Calculated properties

r2SCAN+rVV10 predicts that BiCu3O2(SeO3)2Cl [Pmmn] has a me*[100] of 1.8 m_e, an electron m* (∥ b) of 1.9 m_e and a conduction-band effective mass along c of 4.0 m_e. r2SCAN+rVV10 predicts that C14H16N4S2Si [P-1, no. 2] has an electron effective mass at 20° from the normal to the ac plane of 3.6 m_e, an electron effective mass in a direction tilted 14 degrees from the a axis of 4.3 m_e and an effective electron mass along c* of 49 m_e.